Computed values

| formula | case | method | remark | principal ²⁹Si hyperfine value (smallest in size) [MHz] | principal ²⁹Si hyperfine value (middle in size) [MHz] | principal ²⁹Si hyperfine value (largest in size) [MHz] |
|---|---|---|---|---|---|---|
| Si | Ti_{i}, charge +2, spin 1, about C3v symmetry, nucleus: Si with 4 Si at 2.35 to 2.36 Å, 4.51 Å from the atom with the most spin, mean of 6 alike | DFT-HSE06 | the isotropic part lacks core polarization | -2.95 | -3.03 | -3.61 |